Calculated properties

formula & symmetry & method & crystal cohesive energy [eV/atom] & measured \\
\hline
LiOH & P4/nmm & r2SCAN+rVV10 & 3.93 & cohesive energy = 3.8387 eV per atom (standard enthalpy of atomisation at 298 K) \\